compound & symmetry & case & measured & method & remark & surface energy γ [J/m²] \\
\hline
orthorhombic Ba3Ge4(100) surface & Immm, #71 & 4.2 Å slab & - & PET-MAD-S 1.6 (machine-learned potential) & - & 0.57 \\
TbIr2Si2 & I4/mmm & (100) surface, 8.1 Å film & - & hybrid DFT (HSE06) & doubtful: it includes the strain energy of another functional's geometry & 2.31 \\
Hf2TaMoSi2 & Pmc21 & (010) surface, 16.5 Å film & - & HISS & doubtful: it includes the strain energy of another functional's geometry & 2.94 \\
orthorhombic MoCuO4(100) surface & Cmcm, #63 & 8.4 Å slab & - & DFT-PBEsol & - & 1.18 \\
BiVO4 & C2 & (100) surface, 12.6 Å film & - & BLYP+U & doubtful: it includes the strain energy of another functional's geometry & 0.20 \\
orthorhombic Ni2Y3Si2(010) surface & Immm, #71 & 6.1 Å slab & - & MACE-MPA-0 (machine-learned potential) & - & 1.44 \\
orthorhombic Ni2KSb2P2(100) surface & Immm, #71 & 6.3 Å slab & - & DFT (r2SCAN) & - & 0.77 \\
tetragonal CuNiRu2(110) surface & P4/mmm, #123 & 9.0 Å slab & - & r2SCAN+rVV10 & - & 2.99 \\
bcc V(001) surface & - & 8.9 Å slab & V (bcc, Im-3m): mean surface energy = 2.5 J/m² & PET-OMat-S (machine-learned potential) & - & 2.41 \\
Co4Ni & I4/m & (110) surface, 11.6 Å film & - & MS0 & doubtful: it includes the strain energy of another functional's geometry & 2.73 \\
tetragonal PdTi5(110) surface & P4/mmm, #123 & 6.1 Å slab & - & PET-OMat-S (machine-learned potential) & - & 1.58 \\
hexagonal Al2In3Ti3(10-10) surface & P-62m, #189 & 6.4 Å slab & - & hybrid DFT (HSE06) & doubtful: it includes the strain energy of another functional's geometry & 1.44 \\
U3O8 & P-62m & (10-10) surface, 11.7 Å film & - & LDA+U & doubtful: it includes the strain energy of another functional's geometry & 0.58 \\
tetragonal Al4RhLa2Ge2(100) surface & I4/mmm, #139 & 6.4 Å slab & - & DFT-PBEsol & - & 1.32 \\
tetragonal AgMgBaGe2(100) surface & I-4m2, #119 & 4.5 Å slab & - & HISS+SOC & doubtful: it includes the strain energy of another functional's geometry & 0.83 \\
Sc5SnBi4 & I4/m & (110) surface, 13.2 Å film & - & DFT-PBEsol & - & 0.88 \\